{"formula": "BaSrBiTaO6", "sg": "Cm", "xc": "MACE-MPA-0 (machine-learned potential)", "remark": "doubtful: the cell and its end members may not have kept one structure", "mixing energy relative to Ba2BiTaO6 and Sr2BiTaO6 in the C2/m structure [meV/atom]": 6.223}